Calculated properties

TbYSb2 [P-3m1], (20-21) surface
functional: r2SCAN+rVV10
surface energy per unit area: 1.1 J/m^2

Ni9Cu3Zn4N4 [Pm-3m]
functional: r2SCAN
volume: 11 A^3/atom

LaTa3O9 [Pnma], (101) surface
functional: r2SCAN
surface energy per unit area: 1.1 J/m^2

NaNbSiSb [P4/nmm]
functional: r2SCAN+rVV10
ΔHf: -0.4 eV/atom

CsY2Zr3N6 [P-3m1]
functional: r2SCAN+rVV10
ΔHf: -1.8 eV/atom

Al13O20 [C2/m], temperature: 1600
functional: PET-OMat, by classical dynamics
average linear CTE (300–1600 K, MD with a universal MLIP): 9.3 ×10⁻⁶ K⁻¹

ordered Hg0.125Cd0.875Te [F-43m]
functional: r2SCAN+rVV10
density: 6.02 g/cm³
energy relative to the most stable decomposition products: 2 meV atom⁻¹
E_coh: 2.35 eV/atom

Cu2MgAl3PS5 [R3m]
functional: HSE06
calculated energy band gap: 0.0 eV

Ni3ZnGa2 [P-3m1]
functional: r2SCAN
net spin moment: 0.0 Bohr magnetons per atom

Sr9Y2Bi2Se9 [C2/m]
functional: r2SCAN
ΔHf: -2.1 eV/atom

Zr3MoSi4O16 [Pmm2]
functional: HSE06
calculated electronic band gap Eg with SOC included: 2.40 eV

Ta4Fe3CoSi4 [Pm]
functional: r2SCAN+rVV10
density: 11.02 g/cm³
energy relative to the most stable decomposition products: 13 meV atom⁻¹
E_coh: 6.60 eV/atom
total density of states (TDOS) at EF: 0.50 per eV per atom